Computed values

At the HSE06 level, the neutral point defect V_Rh in a sheet of GaRhSe₃ (20-atom supercell) (remark: doubtful: the run may have ended in a false, metastable or unconverged electronic or spin state) shows an ionization energy of 5.95 eV.
At the HSE06 level, Si4CSn3 (space group Cm) shows a volume of 20.5 Å³ per atom.
According to r2SCAN+rVV10, the NiRhMo₂(110) surface (space group Pmmm) (film thickness 8.8 Å) has a WF of 5.01 eV.
At the r²SCAN level, IrNaRb₂Br₆ (space group P3̄m1) shows a volume of 33.5 Å³ per atom.
According to SevenNet-l3i5+D3(BJ) (machine-learned potential), Sb₂Te₅ (space group C2/m) has an arithmetic mean of the Voigt and Reuss shear moduli of 10.25 GPa, a modulus of elasticity (Hill average) of 27.43 GPa and a Poisson's ratio (Voigt–Reuss–Hill average) of 0.338.
According to LDA, Hf3TiBi4 (space group Pmmn) has a density of electronic states g(E) within roughly 0.4 eV on either side of the Fermi level of 0.820 states/eV per atom.
According to PBEsol, Al₃Ga₂N₄P (space group R3m) (remark: doubtful: it relaxed to a cell whose proportions differ from the given one's by over 8%) has a density of electronic states g(E) within roughly 0.4 eV on either side of the Fermi level of 0.095 states/eV per atom.
At the rev-vdW-DF2 level, GaZnTi (space group P6̄m2) (remark: doubtful: it includes the strain energy of another functional's geometry) shows a ΔH_f of -0.33 eV/atom.